First-principles data

Task: estimate the r²SCAN+rVV10 result for AlMe3 adsorbed on Ge(100)-(2×1), with one SH and one H on each dimer, and every SH on the same side of the row (associative (non-dissociative) adsorption at 0.78 nm⁻²) (remark: not checked against measurements; at best metastable, as a reacted form is lower in r2SCAN+rVV10).
Answer: adsorption energy with respect to half a free trimethylaluminum dimer -0.23 eV